Computed values

* MgZn3Se4 [P-43m], Zr on Zn's site, an ordered alloy: G0W0 from r2SCAN + r2SCAN relaxation energies (remark: less sure for a partly filled d or f shell; the host's gap may be too narrow; not converged with the cell's size; not checked against measurements) (2+/+) charge transition level above the VBM 1.79 eV
* Mo3Si (trimolybdenum silicide) [Pm-3n], Cr3Si prototype, [110] tensile loading, all other stresses zero: PBEsol (remark: not checked against measurements; in r2SCAN an instability sets in before the peak) engineering tensile strain at peak stress 25 %
* ligand redistribution Ti(CH3)2Cl2(g) + Al(CH3)3(g) → Ti(CH3)3Cl(g) + Al(CH3)2Cl(g): ωB97M-V//ωB97X-D3(BJ) (remark: not checked against measurements; a lower saddle may exist) 298 K enthalpy of the transition structure for elementary step 1 of 2 on the singlet PES relative to infinitely separated reactants -26.6 kJ mol⁻¹
* Nb5B6 [Cmmm], cell chosen so that a < b: r2SCAN + Boltzmann transport (remark: this method missed its lab check) λa at 295 K, electron mean free path from (ρλ)_a/ρph,a 10.7 nm, λb at 295 K, electron mean free path from (ρλ)_b/ρph,b 10.2 nm, c-axis electron mean free path at 295 K, ρλ/ρph 10.1 nm, electron mean free path along [100], weighted by contribution to the current, at 295 K 11.4 nm, current-weighted average electronic mean free path in the b direction at 295 K 11.0 nm, λe along c (current-weighted, T = 295 K) 11.1 nm
* hydroxylated α-Al2O3(0001), with 15.3 bridging OH per nm², then modified (added HF: 0.7 per nm²), recoil ejection of F from the surface, kick along the outward normal to the F atom, which has 2 F-Al bonds to the surface and lies 3.22 Å below the highest atom, 1.37 nm² cell at 0 K, one trajectory after a recoil of 9.583 eV: r2SCAN molecular dynamics magnetic moment from the spin density inside the F's atomic spheres at a simulation time of 5.55 fs 0.00 μB, magnetic moment from the spin density inside the F's atomic spheres at a simulation time of 11.52 fs 0.00 μB, magnetic moment from the spin density inside the F's atomic spheres at a simulation time of 16.9 fs 0.00 μB, magnetic moment from the spin density inside the F's atomic spheres at a simulation time of 23.86 fs 0.00 μB, magnetic moment from the spin density inside the F's atomic spheres at a simulation time of 30.07 fs 0.00 μB, magnetic moment from the spin density inside the F's atomic spheres at a simulation time of 37.98 fs 0.00 μB
* Ge(100)-(2×1) with one SH and one H per dimer, all SH on the same side of the dimer row, reaction S-H* + Si2Cl6 → S-Si(SiCl3)Cl2* + HCl (first ligand exchange; SiCl3 = trichlorosilyl), A = 1.28 nm² per surface cell: r2SCAN+rVV10 (remark: this method missed its lab check on barriers) activation energy from the adsorbed state 0.89 eV, transition state energy with respect to the isolated reactants 0.49 eV, reverse activation barrier measured from the adsorbed final state 0.37 eV, overall kinetic barrier for reaction and desorption (largest cumulative climb between any state and a later one) 0.89 eV
* amorphous Ga-Zn oxide (Ga:Zn = 2:1), Ga atom (bonded to 5 O; 2.37 Å from the defect) at interstitial H (charge -1; as a hydroxyl; nearest metals Ga at 2.4 Å, Zn at 2.5 Å, Zn at 2.7 Å, Ga at 3.2 Å and Ga at 3.2 Å): HSE06 on r2SCAN geometries (remark: such values missed their lab check; a learned potential made the glass; metals trap two of the electrons) gallium-71 quadrupolar coupling C_Q 9.9 MHz
* oxidation of the Ge-Ge bond in the Ge(GeH3)3-GeH3 cluster (a model for germanium) by CH3C(O)OOH in the presence of HF in aqueous medium, 3 more explicit waters, c(etchant) = 1 mol/L, etchant preassembled, oxidation in one step: r2SCAN-D4/SMD//B3LYP-D4 (remark: this method missed its lab check) complexation free energy at 25 °C (reactant complex minus separated reactants) 20.6 kJ mol⁻¹, GTS − G_reactants (separated reactants) for making 2 Ge-O bonds and breaking Ge-Ge and O-O, at 25 °C 98.8 kJ mol⁻¹, Gibbs free energy of the product complex relative to the separated reactants at 25 °C -315.5 kJ mol⁻¹
* near-interface Si dangling bond with two O and one Si back-bonds at SiO2 on Si(110), 1.4 Å into the amorphous SiO2 from interface 1, total charge 0, reaction: Si• + NH3 → Si-NH2 + H: RPBE (remark: one path at one site in one model; the bonds that change differ from those named; the released atom ends up bonded, not free; only one step of a longer route, starting from an intermediate; not checked against measurements) ΔETS vs. DB⁰ + NH3(g) 1.08 eV
* single Sr atom on freestanding graphene with an alternating N/O-substituted divacancy of 4 rim atoms: r2SCAN+rVV10 (remark: this method missed its lab check) E_ads at the most favorable site, referenced to the isolated atom, positive for binding 4.04 eV, saddle-point energy for permeation relative to the free atom -2.10 eV, energy relative to bulk Sr at its deepest site -2.06 eV, formation energy of the pass-through transition state, referenced to bulk Sr -0.12 eV, energy of the lowest-energy site referenced to the adatom on the pristine sheet -2.79 eV, transition-state energy for passing through the sheet, relative to an adatom on the pristine sheet -0.85 eV
* CoCl adsorbed on Co/Si-terminated CoSi(100) precovered with 13.7 Si per nm², 1.17 nm² cell: r2SCAN+rVV10//rev-vdW-DF2 (remark: the same calculation in rev-vdW-DF2 missed its lab check on clean surfaces; the surface itself rearranges; the layer rearranges into a higher form than its reference, and a lower one may exist; the slab's lower magnetic state isn't used) formation energy with Co(s), HCl(g) and H2(g) as reference states -1.55 eV
* polar o-phase (Pca21) Hf0.5Zr0.5O2(001) with TiN(110) top and bottom contacts shorted together, abrupt monodomain MFM stack, ordered alloy of 8 cation layers, rs-TiN strained to the ferroelectric's lattice, P with respect to cubic fluorite: LDA on r2SCAN+rVV10 geometries (remark: the same calculation in HSE06 missed its lab check) EC − EF at the interface that the polarisation points towards 0.46 eV
* In2O3 glass, one H2 molecule, site of lowest insertion energy in one supercell, nearest atom of the unperturbed glass 2.14 Å from its center, tightest contact H–O 1.98 Å: PBE0-D3(BJ) on r2SCAN+rVV10 geometries (remark: not checked against measurements; a learned potential made the glass; for the intact gas, which may also react with the glass) ΔE_sol (free gas → dissolved state, negative if exothermic) 0.54 eV
* (0001)-oriented β-Si3N4 with 6.0 NH2 and 6.0 NH surface species per nm², band of the Mo-N stretch of N bonded to Mo and Si (mixed with the Si-N stretch of N bonded to Mo and Si; twist of NH2 bonded to two Si; one mode per cell) at the reacting site after the step N-H* + MoF6 → N-MoF5* + HF, in-plane cell area of 1.5 nm²: r2SCAN+rVV10 (remark: other bonds also changed, which the equation doesn't show; the product may have lower forms) mean bond length ⟨r⟩ of the stretching bonds 1.768 Å, Cartesian harmonic force constant k coupling the two atoms along their bond 31.5 eV/Å², contribution of the assigned motion to the band 34 %
* indium zinc oxide (amorphous, 5 In per 1 Zn), Zn atom (neighbours O at 1.95, 2.05, 2.05 and 2.19 Å; H at 1.89 Å; nearest metal In at 3.06 Å; 1.89 Å from the defect) at an O vacancy holding one H (charge +1; as H on metal; the missing O was bonded to 3 In and 1 Zn; nearest metals In at 1.8 Å, In at 2.0 Å, Zn at 2.2 Å, In at 2.4 Å and In at 3.4 Å): LAK on r2SCAN geometries (remark: such values missed their lab check; a learned potential made the glass; includes a lasting rearrangement of the glass) ⁶⁷Zn NQCC (C_Q) 15.4 MHz, EFG asymmetry parameter η 0.80
* gaseous Y(iPr)Cl, name: chloro(isopropyl)yttrium: ωB97M-V//ωB97X-D3(BJ) (remark: not checked against measurements) IP_ad 5.54 eV
* interstitial-type H defect near the boundary of non-crystalline La2O3 on non-crystalline HfO2, 0.7 Å from interface 1 in a-La2O3, bonded to 1 O for q = +1 and to 1 Hf + 2 La for q = -1: HSE06 (remark: one site in one model; a metastable level; its depth differs with its charge; this method missed its lab check; includes rebonding) vertical defect level above the valence band edge of amorphous La2O3, charge state 0 to +1 -0.02 eV, E(q = +1, geometry of q = 0) − E(q = +1, relaxed geometry) 4.67 eV, offset ΔQ of the potential energy minima in the configuration coordinate diagram, +1/0 16.7 amu^½ Å
* bare Cu(111) slab, As atom (bonded to 3 N, and to Cu of the surface) of intact adsorbed As(NMe2)3, areal coverage of 1.14 per square nanometer: PBEsol ΔSCF on r2SCAN+rVV10 geometries (remark: its lab check passed, but had no case like this; its calibration, in a metal, may not carry over) As 3d5/2 binding energy (referenced to the Fermi level, calibrated to one measured line) 43.03 eV
* monoclinic hafnia, Lu_Hf–Lu_Hf, charge -1, spin 1/2, about C1 symmetry, nucleus: Lu with 7 O at 2.16 to 2.29 Å, part of the defect, 2.23 Å from the atom with the most spin: HSE06 (remark: this charge is never the stable one) net unpaired spin inside the atomic Voronoi polyhedron -0.002 electrons, local s-channel spin population (PAW-sphere projection) -0.001 electrons, spin-up minus spin-down p occupation in the atom's PAW sphere -0.001 electrons, atomic d spin population ρd (PAW sphere) -0.006 electrons, f-electron spin density integrated over the atomic PAW sphere 0.004 electrons
* interstitial O near the HfO2/GaN(0001) interface, 4.4 Å into amorphous HfO2 from interface 2 (N face, (000-1), of GaN against HfO2), bonded to 3 Hf + 1 O at charge 0 and to 4 Hf at charge -2: HSE06 (remark: one site in one model; a metastable level; includes a wider rearrangement of the stack; not converged with the cell's size; this method missed its lab check) thermodynamic charge-state transition energy (0/-1) from the valence band top of GaN 1.40 eV, depth of the (0/-1) level below the GaN conduction band minimum 1.81 eV, (0/-1) charge transition level above the VBM of amorphous HfO2 2.30 eV, E_CBM(a-HfO2) − ε(0/-1) 3.26 eV
* Mg diffusion along the coincidence interface of Mo(001) with TiN(001), 8:9 coincidence cell, rotation angle 45°, TiN strained by -0.7% and -0.7%: PBEsol (remark: the same calculation in r2SCAN missed its lab check; an idealized interface) Q along [010] (formation + migration) 2.37 eV, Q along [-100] (formation + migration) 2.37 eV, activation energy in the easiest direction minus the bulk value -1.78 eV, lowest grain-boundary diffusion activation energy relative to bulk, including the segregation energy -2.59 eV
* bare α-quartz SiO2(0001), closed by siloxane bridges, etch step (*O)3SiF + HF(g) → (*O)2SiF2 + *OH (HF breaking the Si-O back bond; once the site has reacted with 1 HF), 1.44 nm² cell: HSE06-D3(BJ)//r2SCAN+rVV10 (remark: r2SCAN+rVV10 missed its lab check on barriers) activation energy from the adsorbed state 1.23 eV, barrier height relative to the separated reactants 0.95 eV, ΔE‡_rev 0.68 eV
* superlattice of alternating (110) layers of perovskite BaTiO3 and BaZrO3, alternating 3 and 1 cation planes, zero stress: PBEsol (remark: not checked against measurements) relative energy ΔE referenced to 0.75 perovskite BaTiO3 and 0.25 perovskite BaZrO3 18.4 meV per formula unit
* an extra Mo atom in amorphous TeO2, mean over cells' lowest sites: r2SCAN+rVV10 on r2SCAN geometries (remark: not checked against measurements; a learned potential made the glass; a charge between them is left out, as it didn't stay on the guest) (5+/0) charge transition level above the VBM 1.32 eV
* InGaZnO4 (amorphous, clean surface), etch step COF2(g) → COF (on 1 Ga and 1 O) + F (on 2 Zn), with the surface's O-Ga and In-O formed (COF2 breaking its C-F bond), simulation cell of 1.16 nm²: rev-vdW-DF2//r2SCAN+rVV10 (remark: not checked against measurements; one patch of a glass that a learned potential made; the adsorbed state is a chemically bound adduct; the path starts from an adduct) E_ads of the reactant (negative if bound) -1.01 eV
* amorphous phase of Ru50Ta50, simulated melt quench, clamped nuclei: LDA + Kubo-Greenwood on PBEsol geometries (remark: the same calculation in r2SCAN missed its lab check on glasses; a learned potential made the glass) zero-temperature resistivity 139 μΩ·cm
* MgZnSe2 [P-4m2], Pt_Mg, alloy with an ordered atomic arrangement: DD-RSH-CAM lowest charge state that is stable -2 e
* amorphous In-Ga-Zn oxide (In:Ga:Zn = 1:2:1), metal with a share of the trapped electrons at interstitial H (charge -1; with two electrons trapped on metals): LAK on r2SCAN geometries (remark: such values missed their lab check; a learned potential made the glass; some sites may ionize in a larger cell; most sites include a lasting rearrangement of the glass; most sites are probably less stable than at charge +1) mean abs(C_Q) of ⁷¹Ga for 17 sites with Ga as that atom 21.8 MHz, smallest magnitude of the ⁷¹Ga quadrupole coupling constant C_Q over 17 sites where the metal is Ga 8.6 MHz, maximum magnitude of C_Q(⁷¹Ga) over 17 such Ga sites 29.1 MHz, 1σ spread of the ⁷¹Ga NQCC (C_Q, absolute value) across 17 Ga-occupied sites 6.6 MHz
* single Cr adatom on Si(100)-(2×1):H (1 H per Si dimer atom): HSE06//r2SCAN+rVV10 (remark: the same calculation in r2SCAN+rVV10 missed its lab check on barriers; the adatom is metastable, as it's lower once it enters or rearranges the surface; it lies within the top layers, so is no ordinary adatom; may depend on the cell and k-mesh) adatom migration barrier for hopping in the most favorable direction 0.167 eV
* monoclinic zirconium dioxide [P21/c], C_O–Al_Zr, charge state +3, at the O site coordinated by 3 Zr at 2.05–2.16 Å: r2SCAN O Bader charge (mean of 2 atoms, 1.9 Å from defect centre) -1.29 e, O Bader charge (mean of 2 atoms, 2.4 Å from defect centre) -1.44 e, O Bader charge (mean of 2 atoms, 2.7 Å from defect centre) -1.44 e, QTAIM charge of a single Zr atom 3.1 Å away from the defect centre 2.63 e, O Bader charge (mean of 2 atoms, 3.2 Å from defect centre) -1.31 e, Bader charge on a single O atom at 3.6 Å from the defect centre, the lower of 2 distinct values there -1.37 e
* gaseous ZnCp, name: (cyclopentadienyl)zinc: G0W0@ωB97X-D3(BJ)//ωB97X-D3(BJ) (remark: not checked against measurements) ionisation energy of occupied level 1, counted from the highest, degenerate levels grouped 7.8 eV, ionisation energy of occupied level 2, counted from the highest, degenerate levels grouped 8.7 eV, ionisation energy of occupied level 3, counted from the highest, degenerate levels grouped 13.1 eV, ionisation energy of occupied level 4, counted from the highest, degenerate levels grouped 13.6 eV, ionisation energy of occupied level 5, counted from the highest, degenerate levels grouped 13.7 eV, ionisation energy of occupied level 6, counted from the highest, degenerate levels grouped 13.9 eV
* HfO2 film on the Si(001) substrate, Si vacancy (charge -1; spin moment 1 μB; 4.6 Å into the Si from the interface; nearest its centre are Si at 0.8 Å, Si at 2.1 Å and Si at 2.2 Å) in a stack: PBEsol on HSE06 geometries (remark: atoms' shifts narrowly missed their lab check; one small model of the interface; atoms move off their sites) defect-induced initial-state ΔEB(Si 2p) for one atom at a distance of 3.5 Å from the defect center -0.08 eV, mean defect-induced chemical shift of the silicon 2p binding energy (initial state, 2 atoms at 3.6 Å from the defect centre) -0.18 eV, defect-induced initial-state ΔEB(Si 2p) for one atom at a distance of 3.7 Å from the defect center -0.27 eV, initial-state contribution to the defect-induced Si 2p binding-energy shift ΔEB of an individual atom 3.8 Å from the defect center (algebraically lower of 2 distinct shifts at that distance) -0.36 eV, defect-induced ΔEB(Si 2p) (initial state, one atom 3.8 Å from the defect center, higher of 2 distinct values there) -0.27 eV, defect-induced initial-state ΔEB(Si 2p) for one atom at a distance of 3.9 Å from the defect center -0.39 eV